We ran ωB97X-D3(BJ) on gaseous Mg(O2CH)⁻ (singlet, anion of: (formato)magnesium) and found that its Hirshfeld charge on the Mg atom is -0.39 e and its Hirshfeld charge on the formato ligand is -0.61 e.
When the O⁻ + CCl⁺ ion-pair channel of gas-phase ClCO under electron impact is calculated with ωB97M-V//ωB97X-D3(BJ) (remark: not checked against measurements), the thermochemical threshold energy at 0 K is 14.56 eV.
We ran r2SCAN-D4//ωB97X-D3(BJ) on the gas-phase ion-pair formation e⁻ + Ge(dmamp) → Ge⁻ + dmamp⁺ (rearranged) + e⁻ (dmamp: 1-dimethylamino-2-methyl-2-propoxo) (remark: not checked against measurements) and found that its thermochemical threshold energy at 0 K is 7.66 eV.
We ran HSE06-D3(BJ)//r2SCAN+rVV10 on the reaction Mg* + 2 Cl* + 2 C2H6(g) → Mg vacancy + Mg(C2H5)2(g) + 2 HCl(g) at a top Mg atom (originally bonded to 5 Cl) on MgCl₂(101̄4) slab (A = 1.56 nm² per surface cell) (remark: r2SCAN+rVV10 missed its lab check on which materials etch) and found that its overall reaction energy per atom removed is 8.35 eV.
We ran ωB97X-D3(BJ) on gaseous C4F10⁺ (doublet, cation of: decafluorobutane) and found that its least positive Hirshfeld charge on one F atom is -0.03 e, its most positive Hirshfeld charge on one F atom is 0.05 e, its least positive Hirshfeld charge on one C atom is 0.23 e, its most positive Hirshfeld charge on one C atom is 0.26 e, its lowest Hirshfeld spin population on one F atom is 0.00 and its highest Hirshfeld spin population on one F atom is 0.09.
When the aqueous cleavage of the Si-H bond of Si(SiH3)(NH2)(OH)-H (a cluster model of silicon with nitrogen) by F⁻ (plus 3 explicit H2O, etchant conc. 1 M, proceeding associatively) is calculated with LC-ωPBE-D3(BJ)/SMD//B3LYP-D4 (remark: this method missed its lab check; the change with temperature is unreliable), the log10 of the Eyring rate per bond in s⁻¹ (80 °C, 1 mol/L of etchant) is 0.1.
We ran GGA-PBEsol on a random distribution of silicon vacancies in VSi₂ [#180] (3.2 defects per 100 lattice sites, i.e. 5% of the Si sublattice) and found that its density of states at the Fermi level is 0.49 states/(eV atom).
When SiHF₃* → SiF₃* + H* on the Ni/Si-terminated NiSi(010) surface (lattice parameters b < a < c) is calculated with r2SCAN+rVV10//rev-vdW-DF2 (remark: not checked against measurements), the reaction energy (each species adsorbed separately) is -0.80 eV.
We ran transition-state theory on rev-vdW-DF2//r2SCAN+rVV10 on the reaction AsH3(g) → AsH2* + H* (dissociative adsorption; AsH2 goes to the Ga atom and H to the As atom) at two bonded surface atoms (bare Ga and bare As) on adsorbate-free Al₀.₅Ga₀.₅As(110) (lateral cell area of 1.36 nm²) (remark: r2SCAN+rVV10 missed its lab check on barriers; one random arrangement of the alloy) and found that its log10 of the rate of crossing the barrier in s⁻¹ (from the gas at 1 Torr, per free site, 400 °C) is -2.5, its log10 of the rate of crossing the barrier in s⁻¹ (from the gas at 1 Torr, per free site, 550 °C) is -1.5, its log10 of the rate of crossing the barrier in s⁻¹ (from the gas at 1 Torr, per free site, 700 °C) is -0.8, its log10 of the rate constant of crossing the barrier in s⁻¹ (from the adsorbed state, 400 °C) is 4.3, its log10 of the rate constant of crossing the barrier in s⁻¹ (from the adsorbed state, 550 °C) is 5.8 and its log10 of the rate constant of crossing the barrier in s⁻¹ (from the adsorbed state, 700 °C) is 6.9.
We ran r2SCAN+rVV10 on La,Ce-codoped polar orthorhombic (Pca2_1) Hf₀.₅Zr₀.₅O₂ with La on 12.5% and Ce on 6.25% of the cation sites and compensating vacancies on 3.12% of the O sites (zero stress, one Hf₁₃Zr₁₃La₄Ce₂O₆₂ SQS supercell, coherent switching path through the t-phase) (remark: not checked against measurements; the polar phase is strongly distorted; the tetragonal structure is distorted; the reversed state isn't stable) and found that its barrier to reach the tetragonal phase is 7.9 meV per formula unit.
When an O atom (bonded to 1 In and 2 Ga at 1.84 to 2.34 Å) in amorphous indium gallium zinc oxide with an atomic ratio of In:Ga:Zn = 3:1:2 (quenched sample no. 6, free of defects) is calculated with HSE06 on r2SCAN geometries (remark: such values missed their lab check; a learned potential made the glass), the quadrupole coupling C_Q of ¹⁷O is 4.62 MHz.
When a Ga atom (bonded to 4 O at 1.84 to 1.88 Å) in amorphous In-Ga-Zn oxide (In:Ga:Zn = 1:2:1) (defect-free, quenched sample 1) is calculated with HSE06 on r2SCAN geometries (remark: such values missed their lab check; a learned potential made the glass), the quadrupole coupling C_Q of ⁷¹Ga is 13.3 MHz.
When tetragonal P42/nmc Hf₀.₅Zr₀.₅O₂ co-doped with Ga on 3.12% of cation sites and F on 1.56% of anion sites (unstressed, disorder represented by a single Zr₁₆Hf₁₅GaO₆₃F quasirandom cell) is calculated with DFT-LDA (remark: not checked against measurements), the shortest edge of the pseudocubic cell is 5.016 Å, the middle edge of the pseudocubic cell is 5.018 Å and the longest edge of the pseudocubic cell is 5.111 Å.
We ran r2SCAN+rVV10 on one CO2 molecule in amorphous SiO₂ network averaging 1/6 OH group per Si atom (model stoichiometry Si₃₆O₇₅H₆) (site of lowest insertion energy in one supercell, nearest atom of the unperturbed glass 2.85 Å from its center, tightest contact O–H 1.96 Å, thermal motion neglected) (remark: the glass is a bond-switching model) and found that its harmonic wavenumber of the guest with the glass held still (7th highest mode) is 100 cm-1, its harmonic wavenumber of the guest with the glass held still (8th highest mode) is 100 cm-1 and its harmonic wavenumber of the guest with the glass held still (9th highest mode) is 70 cm-1.
We ran ωB97M-V//ωB97X-D3(BJ) on the gas-phase dissociation CoCp(C2H4) → Co(C2H4) + Cp (remark: not checked against measurements; a ground state's spin is unsure; spin-contaminated) and found that its bond dissociation energy at 0 K is 3.97 eV.
We ran PBEsol ΔSCF on r2SCAN geometries on a Ti atom (bonded to 5 O at 1.86 to 2.17 Å and 1 N at 2.24 Å; 4.7 Å from the defect's centre; 2.2 Å into the amorphous HfO2 from the electrode's outer plane) at F on N's site (in the electrode's outer plane) in a stack of amorphous HfO2 between TiN(001) electrodes with 5.2 more O per nm² (remark: atoms' shifts narrowly missed their lab check; one small model of the interface; the stack has a lower, rebuilt form; includes a wider rearrangement of the stack; atoms move off their sites; a final state screened by an electron from the metal, up to 1 eV under the poorly screened one) and found that its core-level Ti 2p3/2 binding energy (from the Fermi level, calibrated to one measured line) is 456.83 eV, its core-level Ti 2p binding-energy shift (relative to the mean line inside the electrode without the defect) is 1.32 eV, its initial-state part of the Ti 2p shift (relative to the mean line inside the electrode without the defect) is 1.31 eV and its final-state (screening) part of the Ti 2p shift (relative to the mean line inside the electrode without the defect) is 0.01 eV.
We ran HSE06 on r2SCAN geometries on an O atom (bonded to 2 In and 1 Ga; to 3 In and 1 Ga without the defect; 2.48 Å from the defect) at an O vacancy (charge +2; the missing O was bonded to 4 In; nearest metals In at 2.0 Å, In at 2.2 Å, In at 2.3 Å, In at 3.0 Å and Ga at 3.2 Å) in amorphous In-Ga oxide (In:Ga = 3:1) (remark: such values missed their lab check; a learned potential made the glass) and found that its quadrupole coupling C_Q of ¹⁷O is 4.14 MHz.
When the reaction Al(CH3)2Cl* → Al(CH3)2* + Cl* on Al-terminated γ-TiAl(110) precovered with 8.8 Cl per nm² (1.37 nm² cell) is calculated with RPBE//rev-vdW-DF2 (remark: the surface itself rearranges; the layer rearranges into a lower form than its reference; an adsorbed state may be short-lived; the barrier may be far too high, as the path may not begin at the reactant's lowest pose; counts from the reactant's rearranged layer; the search may have missed a lower arrangement of the layer; may include a further rebuilding of the surface; the layer is metastable; getting through the layer probably has a higher barrier; the reactant is unbound in this method, so this means little), the activation barrier from the adsorbed reactant is 2.58 eV.
When the reaction [C4H11O3P]* + Mo(PhEt)2 → [C4H11O3P]Mo(PhEt)* + PhEt (Mo(PhEt)2 = bis(ethylbenzene)molybdenum) at a full inhibitor layer of butylphosphonic acid (bound by BuPO3H2 → PC4H10O3* + ½ H2; 5.4 per nm²) on clean (110) surface of tungsten (slab cell with a surface area of 1.48 nm²) is calculated with rev-vdW-DF2//r2SCAN+rVV10 (remark: not checked against measurements; from a constrained structure, not a true saddle), the transition-state energy (relative to the separated reactants) is 6.54 eV and the activation barrier (from the adsorbed state) is 7.11 eV.
When an ordered monolayer of the amine C18H39N (R-NH2 → RNH2*, R = octadecyl) on pristine (110) facet of Mo (3.58 molecules/nm², 1 per cell) is calculated with optB88-vdW on rev-vdW-DF2 geometries (remark: this kind of calculation missed its lab check; such changes were mostly too negative; noisy by about 0.05 eV), the change in work function on coating is -2.24 eV.
When a Sn-on-Ti substitution (Sn_Ti) in anatase TiO₂ (charge-state-specific ground-state geometry) is calculated with r²SCAN (remark: not checked against measurements), the lowest principal value of the elastic dipole (positive if it expands the crystal) (charge 0) is 8.8 eV, the middle principal value of the elastic dipole (positive if it expands the crystal) (charge 0) is 9.0 eV and the highest principal value of the elastic dipole (positive if it expands the crystal) (charge 0) is 9.0 eV.
We ran ωB97M-V//ωB97X-D3(BJ) on gaseous AlMe2F (name: fluorodimethylaluminium) and found that its change in the cation's energy on relaxing from the neutral's geometry is -0.60 eV.
When the reaction O-[C3H9Si]* + InMe3 → O-InMe2* + [C3H9Si]Me (InMe3 = trimethylindium) at a full inhibitor layer of (dimethylamino)trimethylsilane (bound by SiMe3(NMe2) + H* → SiC3H9* + C2H7N; 2.8 per nm²) on amorphous SiO₂ with 4.1×10¹⁴ OH/cm² (slab cell with a surface area of 1.45 nm²) is calculated with HSE06-D3(BJ)//r2SCAN+rVV10 (remark: not checked against measurements; one patch of a glass that a learned potential made; the slab has a lower form), the transition-state energy (relative to the separated reactants) is 1.66 eV, the activation barrier (from the adsorbed state) is 2.27 eV, the reaction energy (from the separated reactants to the adsorbed products) is -0.32 eV and the reaction energy (from the separated reactants to the separated products) is -0.12 eV.
We ran r²SCAN on one impact of a neutral 15 eV Ar atom on fluorinated monoclinic HfO₂(1̄11) surface with 18.3 F atoms per nm² (incident along the normal, aimed at a point 0.1 Å from the middle of the widest gap between the top atoms, on a line that passes 1.73 Å from F 1.0 Å above the top and 1.85 Å from F 0.3 Å above the top, slab at 0 K, at the moment of the greatest force on the projectile) (remark: not checked against measurements; one trajectory, not a mean) and found that its potential energy (relative to the slab at rest and the projectile far away) is 10.77 eV.